First-principles data

[GAM] Cr9Li2Si16 (space group P1), far configuration (remark: doubtful: the moment doesn't fit the electron count, so bands are partly filled on this k-mesh): calculated energy gap between occupied and unoccupied states = 0.000 eV
[DFT (PBEsol)] AuCu2Sn4 (space group R-3m): V/N = 20.9 Å3/atom
[MACE-MPA-0 (machine-learned potential)] Co2Pd4Ni5 (space group C2/m): V/N = 12.7 Å3/atom
[B3PW91] W2STe3 (space group P-3m1), Ta_W defect (next to 6 Te), site fraction 1/12: calculated energy gap between occupied and unoccupied states = 0.000 eV
[DFT (PBEsol)] BeCd4S5 (space group I-4): elastic-constant Debye temperature TD = 265.2 K
[HISS] TaPdCu4 (space group F-43m), Pt_Pd defect, site fraction 1/4: electronic DOS in a window of about ±0.4 eV centered on the Fermi energy = 0.331 states/eV per atom
[r²SCAN+SOC] (110)-oriented CaLaZnIn surface (space group F-43m), 8.0 Å thick (remark: doubtful): electronic DOS in a window of about ±0.2 eV centered on the Fermi energy = 0.540 states/eV per atom
[DFT (r2SCAN)] MgHgZnS3 (space group P3m1), Bi_Hg defect (site 2 of 2), site fraction 1/8: unit cell dimension a = 3.990 Å, c-axis lattice parameter = 20.05 Å, average distance from the impurity site to the 4 nearest atoms = 2.715 Å, relative change in volume per atom = 1.727 %
[PET-OMAD-S (machine-learned potential)] Al5AsTe2Se2 (space group Immm): G_VRH = 26.17 GPa, Hill-averaged Young's modulus = 68.49 GPa, ω_max(Γ) of the simulation cell = 269.6 cm⁻¹, ν_VRH = 0.308, longitudinal wave velocity of the polycrystalline aggregate = 4.394 km s⁻¹, shear sound speed (polycrystalline) = 2.312 km s⁻¹
[DFT (PBEsol)] Pd6Cu5Ge (space group Immm): electronic DOS in a window of about ±0.4 eV centered on the Fermi energy = 0.292 states/eV per atom
[HSE12s] Li2TeI6 (space group R-3), free-standing 2D crystal, N = 2 layers: IP = 6.90 eV
[hybrid DFT (HSE06)] Ba3W2O9 (space group R-3c), Sb substituting for W, 1 in 4: ΔE_sub = 6.39 eV
[DFT (LDA)] ZrTiSe4 (space group P2/m), Cl_Se defect (next to 1 Ti and 2 Zr), site fraction 1/16 (remark: doubtful: it includes the strain energy of another functional's geometry): ΔE_sub = -1.19 eV
[hybrid DFT (HSE06)] Ca3RhGa3Ge2 (space group P-62m), neutral Ga vacancy, 27-atom cell, from the pure elements (remark: doubtful: it includes the strain energy of another functional's geometry): E_f = 1.74 eV
[DFT (PBEsol)] Ti2NbRu6Al3 (space group P-3m1) (remark: without LO-TO splitting): highest optical phonon frequency at Γ = 326 cm⁻¹
[hybrid DFT (HSE06)] (11-20)-oriented KCuSe surface (space group P63/mmc), 4.1 Å thick: IP = 4.24 eV